First-principles data

| formula | symmetry | system | functional | band gap by G0W0 from HSE06 with spin-orbit coupling [eV] | splitting of the conduction edge between the spins by G0W0 from HSE06 with spin-orbit coupling [eV] | margin from the conduction edge up to the lowest empty d level by G0W0 from HSE06 with spin-orbit coupling [eV] |
|---|---|---|---|---|---|---|
| O3-NaCrO2 | R-3m | start: HSE06 | spin-polarised G0W0 from HSE06 (with PBE+U's spin-orbit coupling added) | 5.68 | 0.00 | 0.00 |
| LiNbO3-type MnO3Ti | - | start: HSE06 | spin-polarised G0W0 from HSE06 (with PBEsol+U's spin-orbit coupling added) | 3.98 | 0.00 | 0.00 |
| RbLiMnO2 | Amm2 | start: HSE06 | spin-polarised G0W0 from HSE06 (with PBE+U's spin-orbit coupling added) | 2.62 | 0.00 | 1.81 |
| CrHO2 | R-3m, rhombohedral | start: HSE06 | spin-polarised G0W0 from HSE06 (with PBE+U's spin-orbit coupling added) | 5.58 | 0.00 | 0.00 |
| F3InNi | Pm-3m, cubic | start: HSE06 | spin-polarised G0W0 from HSE06 (with PBE+U's spin-orbit coupling added) | 5.31 | 0.00 | 0.00 |